Calculated properties

r2SCAN+rVV10 run on K2CrHf2Se6 (space group C2/m) finished: electron DOS effective mass = 4.7 m_0, CB effective density of states at room temperature = 2.5e+20 cm^-3, energy difference from the first conduction band to the next with the same spin = 0.08 eV, hole effective mass = 4.0 m_0, density of states effective mass of holes = 6.9 m_0, effective density of states in the valence band at room temperature = 4.5e+20 cm^-3
r²SCAN run on Li14P2O3N6 (space group P-3) finished: electron DOS effective mass = 0.66 m_0, CB effective density of states at room temperature = 1.3e+19 cm^-3, energy difference between the first and second conduction bands = 0.54 eV, hole effective mass = 3.2 m_0, density of states effective mass of holes = 11 m_0, effective density of states in the valence band at room temperature = 9.8e+20 cm^-3